Computed values

ωB97M-V//ωB97X-D3(BJ) predicts that the pre-reactive complex of the abstraction CrO2Cl2 + H → CrO2Cl + HCl in the gas phase (doublet spin state) (remark: not checked against measurements) has a relative enthalpy at 298 K (vs. separated reactants) of 1.0 kJ/mol.
PW6B95-D3(BJ)//ωB97X-D3(BJ) predicts that the reactant complex of the gas-phase oxidative addition RhCl(PF3)2 + CH3OH → RhH(CH3O)Cl(PF3)2 (singlet) (remark: not checked against measurements) has a relative enthalpy at 298 K (vs. separated reactants) of -106.4 kJ/mol.
PBE0-D3(BJ)//ωB97X-D3(BJ) predicts that the pre-reaction complex of the gas-phase ligand exchange NbBr5 + AlCl3 → NbBr4Cl + AlBrCl2 (singlet spin state) (remark: not checked against measurements) has a relative enthalpy at 298 K (vs. separated reactants) of -61.5 kJ/mol.
r2SCAN-D4//ωB97X-D3(BJ) gives the post-reaction complex of the abstraction TaBr5 + SiCl3 → TaBr4 + SiBrCl3 in the gas phase (doublet spin state) (remark: not checked against measurements; strong spin-orbit coupling is left out) a relative enthalpy at 298 K (vs. separated reactants) of -60.8 kJ/mol.
PW6B95-D3(BJ)//ωB97X-D3(BJ) gives the product complex for the gas-phase ligand-exchange reaction Nb(CH3)3Cl2 + AlCl3 → Nb(CH3)2Cl3 + Al(CH3)Cl2 (singlet spin state) (remark: not checked against measurements) a relative enthalpy at 298 K (vs. separated reactants) of -66.8 kJ/mol.
PBE0-D3(BJ)//ωB97X-D3(BJ) gives the reactant complex of the gas-phase ligand exchange SiBr4 + AlCl3 → SiBr3Cl + AlBrCl2 (singlet) (remark: not checked against measurements) a relative enthalpy at 298 K (vs. separated reactants) of -37.5 kJ/mol.
r2SCAN-D4//ωB97X-D3(BJ) gives the product complex of the gas-phase reaction HfCpCl3 + Si(OSiH3)3 → HfCpCl2 + SiCl(OSiH3)3 (doublet; second reactant: a molecular model of an E′ centre, which is a threefold Si with an unpaired electron; surface modeled: silica) (remark: not checked against measurements; strong spin-orbit coupling is left out) a relative enthalpy at 298 K (vs. separated reactants) of -38.2 kJ/mol.
ωB97M-V//ωB97X-D3(BJ) predicts that the AlCl3···SiCl3 pre-reaction complex for gas-phase abstraction leading to AlCl2 + SiCl4 (doublet spin state) (remark: not checked against measurements) has a relative enthalpy at 298 K (vs. separated reactants) of -40.4 kJ/mol.
r2SCAN-D4//ωB97X-D3(BJ) gives an intermediate of the gas-phase ligand exchange Rh(cod)Cp + AlCl3 → Rh(cod)Cl + AlCpCl2 (singlet, with both the old and the new bonds; cod: 1,5-cyclooctadiene) (remark: not checked against measurements) a relative enthalpy at 298 K (vs. separated reactants) of -46.5 kJ/mol.
ωB97M-V//ωB97X-D3(BJ) gives an intermediate of the gas-phase reaction HN(CH3)2 + Si(OCH3)(OSiH3)3 → CH3OH + Si(OSiH3)3(N(CH3)2) (singlet, whose only reacting bonds are the old H-N and the new Si-N; second reactant: a molecular model of a methoxy group; surface modeled: silica) (remark: not checked against measurements) a relative enthalpy at 298 K (vs. separated reactants) of 69.1 kJ/mol.
PW6B95-D3(BJ)//ωB97X-D3(BJ) predicts that the reactant complex of the gas-phase insertion MoH2Cp2 + SiCl2 → MoH(SiHCl2)Cp2 (singlet spin state) (remark: not checked against measurements) has a relative enthalpy at 298 K (vs. separated reactants) of -75.5 kJ/mol.
ωB97M-V//ωB97X-D3(BJ) gives the product complex of the gas-phase ligand exchange Co(CH2CHCH2)(CO)3 + Si2H6 → CoH(CO)3 + CH2CHCH2SiH2SiH3 (singlet) (remark: not checked against measurements) a relative enthalpy at 298 K (vs. separated reactants) of -21.4 kJ/mol.
PBE0-D3(BJ)//ωB97X-D3(BJ) predicts that the product complex for the gas-phase ligand-exchange reaction MoO2Br2 + AlH3 → MoH(O)2Br + AlH2Br (singlet spin state) (remark: not checked against measurements) has a relative enthalpy at 298 K (vs. separated reactants) of -149.8 kJ/mol.
ωB97M-V//ωB97X-D3(BJ) gives the reactant complex of the gas-phase ligand exchange NbCl5 + AlH(CH3)2 → NbHCl4 + Al(CH3)2Cl (singlet) (remark: not checked against measurements) a relative enthalpy at 298 K (vs. separated reactants) of -75.5 kJ/mol.
r2SCAN-D4//ωB97X-D3(BJ) predicts that the product complex of the gas-phase reaction Si(CH3)2(N(CH3)2)2 + Si(O)(OSiH3)3 → Si(CH3)2(N(CH3)2)(N(CH2)(CH3)) + Si(OH)(OSiH3)3 (doublet; second reactant: a molecular model of a non-bridging oxygen, which is an Si-O radical; surface modeled: silica) (remark: not checked against measurements) has a relative enthalpy at 298 K (vs. separated reactants) of -172.2 kJ/mol.
ωB97M-V//ωB97X-D3(BJ) gives an intermediate in the gas-phase formation of YHCl2 and BH2Cl from YCl3 and BH3 via ligand exchange (singlet state, old and new bonds both present) (remark: not checked against measurements) a relative enthalpy at 298 K (vs. separated reactants) of -116.3 kJ/mol.
PW6B95-D3(BJ)//ωB97X-D3(BJ) predicts that the product complex of the gas-phase protolysis Ti(N(CH3)2)3Cp + HCl → Ti(N(CH3)2)2CpCl + HN(CH3)2 (singlet spin state) (remark: not checked against measurements) has a relative enthalpy at 298 K (vs. separated reactants) of -101.1 kJ/mol.
r2SCAN-D4//ωB97X-D3(BJ) predicts that the product complex of the gas-phase abstraction IrF6 + CH3 → IrF5 + CH3F (triplet) (remark: not checked against measurements; strong spin-orbit coupling is left out) has a relative enthalpy at 298 K (vs. separated reactants) of -173.9 kJ/mol.
ωB97M-V//ωB97X-D3(BJ) gives the reactant complex of the gas-phase reaction Al(CH3CH(CH3)O)(CH3)2 + Si(O)(OSiH3)2 → Al(OSi(OSiH3)2(OCH(CH3)2))(CH3)2 (singlet; second reactant: a molecular model of a silanone, which is an Si=O; surface modeled: silica) (remark: not checked against measurements) a relative enthalpy at 298 K (vs. separated reactants) of -237.4 kJ/mol.
PBE0-D3(BJ)//ωB97X-D3(BJ) predicts that the reactant complex of the gas-phase reaction MoOCl4 + Si(OH)(OSiH3)3 → MoO(OH)Cl3 + SiCl(OSiH3)3 (singlet; second reactant: a molecular model of a lone silanol; surface modeled: silica) (remark: not checked against measurements) has a relative enthalpy at 298 K (vs. separated reactants) of -66.5 kJ/mol.
ωB97M-V//ωB97X-D3(BJ) gives the reactant complex of the gas-phase abstraction AlF3 + CH3 → AlF2 + CH3F (doublet) (remark: not checked against measurements) a relative enthalpy at 298 K (vs. separated reactants) of -43.9 kJ/mol.
r2SCAN-D4//ωB97X-D3(BJ) gives the reactant complex of the gas-phase ligand exchange IrCl(CO)3 + BH3 → IrH(CO)3 + BH2Cl (singlet) (remark: not checked against measurements) a relative enthalpy at 298 K (vs. separated reactants) of -45.4 kJ/mol.
r2SCAN-D4//ωB97X-D3(BJ) gives the reactant complex of the gas-phase protolysis Cu(acac)2 + CH3OH → Cu(CH3O)(acac) + Hacac (doublet; Hacac: acetylacetone (enol), acac: acetylacetonate) (remark: not checked against measurements) a relative enthalpy at 298 K (vs. separated reactants) of -30.3 kJ/mol.
PBE0-D3(BJ)//ωB97X-D3(BJ) gives the reactant complex of the gas-phase reaction HfCpCl3 + SiH3OH → Hf(OSiH3)Cl3 + CpH (singlet; second reactant: a molecular model of a lone silanol, in its smallest model; surface modeled: silica) (remark: not checked against measurements) a relative enthalpy at 298 K (vs. separated reactants) of -42.2 kJ/mol.
r2SCAN-D4//ωB97X-D3(BJ) gives the pre-reaction complex of the gas-phase ligand exchange IrCl3 + BH3 → IrHCl2 + BH2Cl (S = 1) (remark: not checked against measurements; strong spin-orbit coupling is left out) a relative enthalpy at 298 K (vs. separated reactants) of -156.6 kJ/mol.
r2SCAN-D4//ωB97X-D3(BJ) predicts that the pre-reaction complex of the gas-phase ligand exchange NbF5 + SiH2Cl2 → NbClF4 + SiH2ClF (singlet spin state) (remark: not checked against measurements) has a relative enthalpy at 298 K (vs. separated reactants) of -23.1 kJ/mol.
ωB97M-V//ωB97X-D3(BJ) predicts that the product complex of the gas-phase reaction SiCl3(CH2CH2CH3) + Si(CH3)(OSiH3)3 → SiCl2(CH3)(CH2CH2CH3) + SiCl(OSiH3)3 (singlet; second reactant: a molecular model of a methyl; surface modeled: a low-k organosilicate) (remark: not checked against measurements) has a relative enthalpy at 298 K (vs. separated reactants) of -29.5 kJ/mol.
r2SCAN-D4//ωB97X-D3(BJ) gives the post-reaction complex of the abstraction NbBr5 + SiH3 → NbBr4 + SiH3Br in the gas phase (doublet spin state) (remark: not checked against measurements) a relative enthalpy at 298 K (vs. separated reactants) of -154.0 kJ/mol.
ωB97M-V//ωB97X-D3(BJ) gives the product complex of the gas-phase abstraction NbF5 + SiH3 → NbF4 + SiH3F (doublet) (remark: not checked against measurements) a relative enthalpy at 298 K (vs. separated reactants) of -162.7 kJ/mol.
PW6B95-D3(BJ)//ωB97X-D3(BJ) predicts that the product complex of the gas-phase reaction Ru(C2H5)Cp(CO)2 + Si(NH2)4 → Ru(NHSi(NH2)3)(C2H5)(CO)2 + CpH (singlet; second reactant: a molecular model of an amino group; surface modeled: silicon nitride) (remark: not checked against measurements) has a relative enthalpy at 298 K (vs. separated reactants) of 73.2 kJ/mol.
ωB97M-V//ωB97X-D3(BJ) predicts that the reactant complex of the gas-phase ligand exchange Ru(C2H5)Cp(CO)2 + Al(CH3)2Cl → RuCpCl(CO)2 + Al(C2H5)(CH3)2 (singlet spin state) (remark: not checked against measurements) has a relative enthalpy at 298 K (vs. separated reactants) of -43.0 kJ/mol.
ωB97M-V//ωB97X-D3(BJ) predicts that the encounter complex of MoCl4 and (CH3)2NNH2 in the gas-phase protolysis yielding Mo(CH3N(CH3)NH)Cl3 and HCl (S = 1) (remark: not checked against measurements) has a relative enthalpy at 298 K (vs. separated reactants) of -117.6 kJ/mol.